| Crystal | Symmetry | Case | Theory | Intrinsic resistivity at 300 K [uOhm cm] | experiment |
|---|---|---|---|---|---|
| TiN | - | +1.2% biaxial strain in the (111) plane | r²SCAN | 18 | unstrained TiN (face-centred cubic, Fm-3m): resistivity 21.7 μΩ cm |
| Li2MgCd | Fm-3m, no. 225 | - | GGA-PBEsol | 8 | - |
| Ti2WCu | Fm-3m, no. 225 | - | GGA-PBEsol | 16 | - |
| Pt4GaSi | P4/mmm, no. 123 | - | GGA-PBEsol | 3 | - |